First-principles data

- HZO [P1̄, No. 2], W_Zr, an ordered alloy: DD-RSH-CAM (remark: spin-orbit coupling matters here, and is left out; less sure for a partly filled d or f shell; the carriers may be the host's own; a charge may not be stable) transition level above valence band (-3/-4) 6.12 eV, transition level below conduction band (-3/-4) 0.40 eV
- wurtzite aluminum nitride, nearest-neighbor Mg_Al–Sc_Al pair, charge 0, spin 1/2, about Cs symmetry, nucleus: Mg with 4 N at 1.99 to 2.21 Å, part of the defect, 2.21 Å from the atom with the most spin: PBEsol on HSE06 geometries (remark: the isotropic part lacks core polarization) isotropic ²⁵Mg hyperfine coupling a 3.96 MHz, axial ²⁵Mg hyperfine coupling b (A∥ = a + 2b) -1.11 MHz